GGA-PBEsol gives Cl migration in bulk Cu (remark: the same calculation in r2SCAN missed its lab check) an excess energy of Cl on a substitutional site over the most favorable Cl configuration there of 0.00 eV and an energy difference between the substitutional Cl–vacancy pair on Cu sites and the most stable state of Cl there of 0.48 eV. r²SCAN gives diffusion of Cl in bulk bcc W (remark: this method missed its lab check) an excess energy of Cl on a substitutional site over the most favorable Cl configuration there of 0.00 eV, an energy difference between the substitutional Cl–vacancy pair on W sites and the most stable state of Cl there of 1.75 eV and a relative stability of the Cl interstitial/interstitialcy (energy above the lowest-energy Cl state there) of 3.86 eV.